Calculations on the Sn(0001) surface in P6<sub>3</sub>/mmc (22.7 Å film with H-terminated surfaces) with WC yield a work function φ of 4.5 eV. Calculations on VCoS<sub>3</sub> in P2<sub>1</sub>/m with GAM yield a DOS within ~0.2 eV of E<sub>F</sub> of 0.531 states/eV per atom.